W2SeTe3 (Pm), +1.5% biaxial strain parallel to (001) / rev-vdW-DF2 / mean atomic volume: 25.6 Å3/atom
Ca2SiSe4 (Cmmm) / r²SCAN / calculated E_g (direct): 0.380 eV
MnAl2SnO6 (R3) / HSE06 / elastic modulus C44: 91.88 GPa / maximum local spin moment: 4.362 Bohr magnetons / polycrystalline Poisson's ratio ν (Hill average): 0.275 / longitudinal wave speed c_L in a polycrystal: 7.900 km s⁻¹ / isotropic aggregate V_S: 4.404 km s⁻¹ / Θ_D (elastic): 679.3 K
Ta5VPt2 (P-4m2), ferromagnetic / LDA / near-Fermi-level density of states (DOS, window half-width ≈ 0.4 eV): 1.050 states/eV per atom / maximum local spin moment: 0.000 Bohr magnetons
Hf2Nb2C3 (C2/m) / SCAN / calculated band gap E_g: 0.00 eV
vanadium(III) oxide chloride (VOCl), isolated sheet, biaxial strain ε_∥ = +1.2% / HSE06 (remark: doubtful: this k-mesh is coarse for a metal) / CBM depth below vacuum: 4.78 eV
Sr2MgAl3 (Cm) / PET-OMat-S (machine-learned potential) / ΔE_f: -0.20 eV atom⁻¹
Al4N3P (Amm2) / rSCAN / near-Fermi-level density of states (DOS, window half-width ≈ 0.2 eV): 0.025 states/eV per atom
YGaCO (R-3m) / r²SCAN / ρ: 5.664 g/cm3 / mean nearest-neighbor separation: 2.096 Å / unit-cell parameter a: 3.476 Å / lattice constant c: 31.38 Å / mean distance between the Ga site and its first-shell neighbors: 1.930 Å
SmAg2Ge2 (I4/mmm), +2% biaxial strain parallel to (001) / mTASK / total magnetic moment per atom: 1.15 Bohr magnetons per atom
Pb3CdSSe3 (P4mm) / PET-OMat-S (machine-learned potential) (remark: without LO-TO splitting) / maximum zone-center phonon frequency (no LO-TO splitting): 163 1/cm
TiNiAgAl (F-43m) / HSE06 / ΔE_f: -0.15 eV atom⁻¹
SrMg3PbN4 (Cm) / LAK / electron band mass: 0.20 m_e
Mg2Y6N (Fm-3m), -1.6% biaxial strain parallel to (001) / MACE-MPA-0 (machine-learned potential) / elastic strain energy: 2.553 meV per atom / mean in-plane stress σ_∥ (positive = tensile): -0.999 GPa
tetragonal strontium nickel tungstate, under uniaxial strain of +2% in the [001] direction / PBEsol (remark: doubtful) / electron band mass: 0.81 m_e
MoNbAs3 (C2/m), -2.4% biaxial strain parallel to (100) / PBEsol / near-Fermi-level density of states (DOS, window half-width ≈ 0.2 eV): 0.483 states/eV per atom / elastic strain energy: 17.52 meV per atom / mean in-plane stress σ_∥ (positive = tensile): -6.867 GPa